Simulation summary

- HfZrTi2Se8, sheet, +0.5% uniaxial strain in its plane, at right angles to a shortest lattice vector: DFT (PBEsol) work function 5.3 eV